DFT results

When H-covered cubic TaN(100) at a coverage of 10.4 H atoms/nm², starting from the clean surface (0.77 nm² cell) is calculated with r²SCAN+rVV10 (remark: a rebuilt layer, which a real surface needn't reach; from a provisional projection; the slab may be too thin; the starting surface has a lower form), the arithmetic mean of the H-Ta ICOHP over added H atoms bonded to 2 Ta is -2.53 eV and the mean hydrogen–tantalum bond order (ICOBI) for added hydrogen bound to 2 Ta is 0.37.